| crystal | symmetry | system | method | remark | result |
|---|---|---|---|---|---|
| Ti₂Mo₃ | R-3m, #166 | - | HSE06 | - | computed E_gap 0.00 eV |
| YPd5Se | P4/mmm | +3% uniaxial strain along [001] | GGA-PBEsol | - | computed E_gap 0.00 eV |
| Na₂Zn₂GeSn | P-6m2, #187 | - | GGA-PBEsol | - | density of states N(E) averaged over approximately EF ± 0.2 eV 0.299 states/eV per atom |
| Mg₂Mn₂S₃Se | R3m, #160 | - | r²SCAN | not the ground state | enthalpy of formation -1.32 eV per atom |
| Ni2CuS6 | C2/m | - | r²SCAN+rVV10 | - | density of states N(E) averaged over approximately EF ± 0.2 eV 0.548 states/eV per atom |
| ZrNb₃O₆ | R-3, #148 | - | r²SCAN | - | computed smallest direct gap 1.470 eV |
| BaAl₂ZrO₆ | R32, #155 | - | GGA-PBEsol | - | enthalpy of formation -2.98 eV per atom |
| IrBO₃ | R-3c, #167 | - | LDA | - | average volume per atom 8.8 A^3/atom |